trigonal Pb3Cd4Te2I10 (P-3m1) / r²SCAN+rVV10 / volume: 36.6 Å³/atom
Li2Co3O5 (P-1) / r²SCAN+U / formation energy: -1.53 eV/atom
monoclinic S5O8Cl6 (C2) / r²SCAN+D4 / net magnetic moment: 0.00 μB/atom
tetragonal ZrGa (I41/amd) / DFT-PBE / net magnetic moment: 0.00 μB/atom
NiICl (I4/m) / r²SCAN+rVV10 / volume: 24.9 Å³/atom
Th4O4Te3 (I4/mmm), no spin / DFT-r2SCAN / formation energy: -2.90 eV/atom
CsSrTeCl (P4/nmm) / DFT-r2SCAN / net magnetic moment: 0.00 μB/atom
monoclinic Ag3Bi3Sn2Se8 (C2/m) / r²SCAN+rVV10 / density: 7.56 g/cm³ / cohesive energy: 3.20 eV/atom / states at Fermi level: 0.04 per eV per atom
tetragonal Ti2Sb (I4/mmm) / DFT-r2SCAN / density: 6.37 g/cm³ / energy above competing phases: -23 meV/atom / cohesive energy: 4.52 eV/atom / states at Fermi level: 0.70 per eV per atom
orthorhombic Ca2CrF6 (Cmmm) / DFT-PBE / density: 3.20 g/cm³ / energy above competing phases: 64 meV/atom / cohesive energy: 5.00 eV/atom
arsenolite (tetraarsenic hexoxide) / HSE06+D3 / net magnetic moment: 0.00 μB/atom
triclinic As4O4Cl12 (P-1) / DFT-r2SCAN / formation energy: -0.77 eV/atom
orthorhombic V3Ir5 (Amm2) / DFT-PBE / density: 16.54 g/cm³ / energy above competing phases: 22 meV/atom / cohesive energy: 7.10 eV/atom / states at Fermi level: 0.79 per eV per atom
hexagonal Mg2Ga (P-62c) / DFT-r2SCAN / net magnetic moment: 0.00 μB/atom
hexagonal Re2B3 (P63/mmc) / DFT-PBE / volume: 9.8 Å³/atom
tetragonal Fe2Ir2Al (I4/mmm) / DFT-PBE / net magnetic moment: 1.36 μB/atom
monoclinic K5Ni2O6 (Cm) / DFT-r2SCAN / density: 2.89 g/cm³ / energy above competing phases: 21 meV/atom / cohesive energy: 3.67 eV/atom
rhombohedral calcium chloride iodide (CaICl) (R-3m) / r²SCAN+rVV10 / formation energy: -2.31 eV/atom
monoclinic thallium indium diselenide (TlInSe2) (Cm) / DFT-HSE06 / calculated least direct gap: 2.10 eV; vs measured: TlInSe2 (TlSe type, I4/mcm): smallest direct gap 1.36 eV (single crystal, forbidden direct transition, extrapolated to zero pressure, optical absorption)
rhombohedral ordered Sn0.5Ge0.5S (R3m) / optB86b-vdW / formation energy: -0.39 eV/atom
cubic lutetium dihydride / DFT-PBE / net magnetic moment: 0.00 μB/atom
monoclinic Bi11Sb (Cm) / r²SCAN+D4 / net magnetic moment: 0.00 μB/atom
monoclinic K3NaFeCl6 (C2/m) / r²SCAN+U+rVV10 (remark: the magnetic order is undecided) / largest atomic moment: 3.56 μB / magnetisation: 0.11 T
cubic lead hafnate / DFT-r2SCAN / density: 10.21 g/cm³ / energy above competing phases: 61 meV/atom / cohesive energy: 6.26 eV/atom
hexagonal Li3SF (P63/mmc) / DFT-r2SCAN / density: 1.74 g/cm³ / energy above competing phases: 86 meV/atom / cohesive energy: 3.80 eV/atom
hexagonal nickel(II) chloride (NiCl2) (P63mc) / r²SCAN+U / density: 3.39 g/cm³ / energy above competing phases: -438 meV/atom; vs measured: NiCl2 (hexagonal, R-3m): density 3.55 g/cm³ (298 K)
orthorhombic La2(CN2)NI (Cmmm) / DFT-r2SCAN / formation energy: -1.39 eV/atom
monoclinic Zr2AlSi (P21/m), no spin / DFT-r2SCAN / formation energy: -0.75 eV/atom
orthorhombic TaNi2Os (Pmmn) / DFT-r2SCAN / bulk modulus: 274 GPa
hexagonal LaNiAs (P63/mmc) / DFT-HSE06 / calculated band gap: 0.00 eV
cubic Hg3C2H2 (I213) / HSE06+D3 / volume: 43.6 Å³/atom
Fe2VS4 (Pc) / r²SCAN+rVV10 / density: 4.19 g/cm³ / energy above competing phases: 57 meV/atom / cohesive energy: 4.62 eV/atom